Calculated properties

- one Ni adatom on the Ag(111) surface biaxially compressed by 3%: r2SCAN+rVV10 distance to the nearest Ag atom (at the easiest hop's saddle) 2.48 Å, height above the clean surface's outermost atom (at the easiest hop's saddle) 1.89 Å, Bader charge (at the easiest hop's saddle) 0.13 e, magnitude of its Hirshfeld spin moment (at the easiest hop's saddle) 1.11 μB